GaAlAsSb(11-20) surface (space group P3m1), thickness t = 4.2 Å by GGA-PBEsol => surface formation energy 0.48 J m⁻²
MgHg$_2$(101) surface (space group I4/mmm), thickness t = 10.5 Å by MS2 (remark: doubtful: it includes the strain energy of another functional's geometry) => surface formation energy 0.76 J m⁻²